Calculated properties

crystal & system & method & shortest bond from adsorbate I to surface O [Å] & smallest H-acceptor separation among surface-donated O-H···I hydrogen bonds [Å] & largest I-I bond length change upon adsorption [Å] \\
\hline
α-cristobalite SiO₂(101) (4.9 single silanols per nm²) with adsorbed I2 & adsorbed as the whole molecule, 0.61 per square nanometre & r²SCAN+rVV10 & 2.74 & 2.71 & 0.031 \\